Computed values

| formula | symmetry | case | theory | VBM depth below vacuum [eV] |
|---|---|---|---|---|
| ferroelectric LiTaO$_3$ (11-20) surface | R3c, No. 161 | 7.8 Å thick film | DFT-PBE | 7.0 |